Calculations on a Be-for-Si substitution neighboring a Ga-for-Si substitution (Be_Si–Ga_Si) in 4H-SiC [P6_3mc] (4H polytype, charge 0, spin 1/2, on the hexagonal site of Si and the hexagonal site of Si, about C1 symmetry, nucleus: C with 1 Be at 1.83 Å, 2 Si at 1.84 to 1.86 Å and 1 Ga at 2.09 Å, 3.1 Å from the atom with the most spin) with HSE06 (remark: not fully relaxed; probably depends on the cell's size) yield a ¹³C hyperfine A-tensor eigenvalue closest to zero of 0.01 MHz, a ¹³C hyperfine principal value A2 (intermediate in magnitude) of -3.07 MHz, a largest-magnitude principal value of the ¹³C hyperfine tensor of 22.0 MHz and a core-polarization correction to the ¹³C Fermi-contact hyperfine coupling of -7.57 MHz.